Simulation summary

[DFT-r2SCAN] BiCu3Se4 (I-42m, #121): formation energy from the elements = -0.23 eV/atom
[r2SCAN+rVV10] Mg2Cd2TeSe3 (C2): formation energy from the elements = -1.00 eV/atom
[DFT-r2SCAN] SnV4O12 (C2, #5): formation energy from the elements = -2.33 eV/atom
[DFT-r2SCAN] BYF (C2/m, #12): formation energy from the elements = -4.43 eV/atom
[DFT-r2SCAN] Na2Dy2B2TeO10 (P21/c, #14): formation energy from the elements = -2.66 eV/atom
[r2SCAN+U] FeVO4·H2O (P-1, #2): formation energy from the elements = -1.75 eV/atom
[r2SCAN+U] Ca4Ti4O11 (Pm, #6): formation energy from the elements = -3.30 eV/atom
[DFT-r2SCAN] Sr7CaIr2O12 (R32): formation energy from the elements = -2.54 eV/atom
[r2SCAN+rVV10] CsCu2Br3 (Cmcm, #63): formation energy from the elements = -0.93 eV/atom
[DFT-r2SCAN] Na5Er4Si4O16F (I-4): formation energy from the elements = -3.23 eV/atom
[r2SCAN+rVV10] Ag2HgSiTe2Se2 (C2, #5): formation energy from the elements = -0.19 eV/atom
[DFT-r2SCAN] alpha-gadolinium metaborate: formation energy from the elements = -2.94 eV/atom
[DFT-r2SCAN] scheelite-type sodium technetate(VII) (I41/a, #88): formation energy from the elements = -1.78 eV/atom
[DFT-r2SCAN] Ba3SrTa2O9 (P63/mmc, #194): formation energy from the elements = -3.26 eV/atom
[DFT-r2SCAN] BaCoN3 (C2/m): formation energy from the elements = -0.41 eV/atom
[DFT-r2SCAN] YbIn2 (P63/mmc, #194): formation energy from the elements = -0.58 eV/atom
[DFT-r2SCAN] cubic strontium magnesium tungstate: formation energy from the elements = -3.01 eV/atom
[r2SCAN+U] double perovskite Sm2CoMnO6: formation energy from the elements = -2.84 eV/atom
[DFT-r2SCAN] CaMo2O7 (P21, #4): formation energy from the elements = -2.38 eV/atom
[DFT-r2SCAN] lanthanum(III) fluoride (P63cm, #185): formation energy from the elements = -4.51 eV/atom; vs experimental value: LaF3 (hexagonal, P-3c1): formation enthalpy = -1700 kJ/mol (298 K)
[r2SCAN+U] NaMnVO4 (Pnma, #62): formation energy from the elements = -2.33 eV/atom
[DFT-r2SCAN] SrTb2S4 (Pnma, #62): formation energy from the elements = -2.46 eV/atom
[DFT-r2SCAN] Ca2La3Sb3O14 (R-3m): formation energy from the elements = -2.78 eV/atom
[DFT-r2SCAN] barium gadolinium niobate double perovskite (I4/m, #87): formation energy from the elements = -3.35 eV/atom